First-principles data

With DFT (r2SCAN), we obtain for La5Sc [Cmmm] an electrons per atom (filled shells, La 5d) of 2.4, a band centre from the Fermi level (filled shells, La 5d) of -0.97 eV, an electrons per atom (filled shells, La 4f) of 0.1, a band centre from the Fermi level (filled shells, La 4f) of -0.61 eV, an electrons per atom (filled shells, Sc 3d) of 1.5 and a band centre from the Fermi level (filled shells, Sc 3d) of -0.74 eV. Calculations on CuB2O4 [I-42d] with DFT (r2SCAN) yield an electrons per atom (filled shells, Cu 3d) of 9.2, a band centre from the valence band top (filled shells, Cu 3d) of -2.12 eV, an electrons per atom (filled shells, B 2p) of 1.0, a band centre from the valence band top (filled shells, B 2p) of -6.40 eV, an electrons per atom (filled shells, O 2p) of 5.0 and a band centre from the valence band top (filled shells, O 2p) of -4.20 eV. Calculations on LaTiAlGe2 [I-4m2] with DFT (r2SCAN) yield an electrons per atom (filled shells, La 5d) of 2.3, a band centre from the Fermi level (filled shells, La 5d) of -2.49 eV, an electrons per atom (filled shells, La 4f) of 0.2, a band centre from the Fermi level (filled shells, La 4f) of -1.76 eV, an electrons per atom (filled shells, Ti 3d) of 2.9 and a band centre from the Fermi level (filled shells, Ti 3d) of -1.75 eV. With DFT (r2SCAN), we obtain for Gd2Fe17N3 [R-3m] an electrons per atom (filled shells, N 2p) of 4.3 and a band centre from the Fermi level (filled shells, N 2p) of -5.43 eV. Calculations on Au7Al [Fm-3m] with DFT (r2SCAN) yield an electrons per atom (filled shells, Au 5d) of 9.7, a band centre from the Fermi level (filled shells, Au 5d) of -4.59 eV, an electrons per atom (filled shells, Al 3p) of 2.5 and a band centre from the Fermi level (filled shells, Al 3p) of -4.32 eV. Calculations on Al2Te4O11 [P21/c] with DFT (r2SCAN) yield an electrons per atom (filled shells, O 2p) of 5.1 and a band centre from the valence band top (filled shells, O 2p) of -2.82 eV. With DFT (r2SCAN), we obtain for YTa2Co9 [R-3m] an electrons per atom (filled shells, Y 4d) of 2.4, a band centre from the Fermi level (filled shells, Y 4d) of -2.93 eV, an electrons per atom (filled shells, Ta 5d) of 4.1, a band centre from the Fermi level (filled shells, Ta 5d) of -2.51 eV, an electrons per atom (filled shells, Co 3d) of 7.7 and a band centre from the Fermi level (filled shells, Co 3d) of -2.78 eV. With r2SCAN+rVV10, we obtain for Cs2Rb3LiI6 [C2/m] an electrons per atom (filled shells, Cs 5p) of 6.0, a band centre from the valence band top (filled shells, Cs 5p) of -6.90 eV, an electrons per atom (filled shells, Rb 4p) of 6.0, a band centre from the valence band top (filled shells, Rb 4p) of -9.60 eV, an electrons per atom (filled shells, I 5p) of 5.7 and a band centre from the valence band top (filled shells, I 5p) of -0.55 eV. With DFT (r2SCAN), we obtain for Pd7SbTe2 [I4/mmm] an electrons per atom (filled shells, Te 5s) of 1.7, a band centre from the Fermi level (filled shells, Te 5s) of -12.92 eV, an electrons per atom (filled shells, Te 5p) of 4.1 and a band centre from the Fermi level (filled shells, Te 5p) of -4.90 eV. Calculations on usovite-type Ba2CaMnFe2F14 with r2SCAN+U yield an electrons per atom (filled shells, F 2p) of 5.7 and a band centre from the valence band top (filled shells, F 2p) of -4.33 eV. With DFT (r2SCAN), we obtain for KSr(NH2)3 [P21/c] an electrons per atom (filled shells, K 3p) of 6.0, a band centre from the valence band top (filled shells, K 3p) of -13.31 eV, an electrons per atom (filled shells, N 2p) of 4.5, a band centre from the valence band top (filled shells, N 2p) of -2.59 eV, an electrons per atom (filled shells, H 1s) of 0.4 and a band centre from the valence band top (filled shells, H 1s) of -5.70 eV. With DFT (r2SCAN), we obtain for LaRuRhP2 [I-4m2] an electrons per atom (filled shells, Rh 4d) of 8.2, a band centre from the Fermi level (filled shells, Rh 4d) of -3.82 eV, an electrons per atom (filled shells, P 3p) of 3.4 and a band centre from the Fermi level (filled shells, P 3p) of -4.77 eV.